Calculated properties

| Formula | Symmetry | Method | E_f [eV atom⁻¹] |
|---|---|---|---|
| MnMg₄S₅ | #12 | r2SCAN | -1.55 |